Calculated properties

Cu(100) surface by r2SCAN+rVV10 → Cu d-band center relative to E_F, topmost layer -2.51 eV